{"compound": "lithium metatantalate", "space_group": "Cmcm, No. 63", "method": "MACE-MPA-0+D3(BJ) (machine-learned potential)", "energy relative to the R3c structure [meV/atom]": 229.3}
{"compound": "bismuth scandium oxide", "space_group": "Pm-3m, No. 221", "method": "MACE-MPA-0 (machine-learned potential)", "energy relative to the R3c structure [meV/atom]": 334.7}
{"compound": "BiAlO3", "space_group": "P4mm, No. 99", "method": "PBE", "remark": "doubtful: it includes the strain energy of another functional's geometry", "energy relative to the R3c structure [meV/atom]": -5.66}
{"compound": "ZnGeO3", "space_group": "Pnma", "method": "LDA (VWN)", "remark": "doubtful: it includes the strain energy of another functional's geometry", "energy relative to the R3c structure [meV/atom]": 19.46}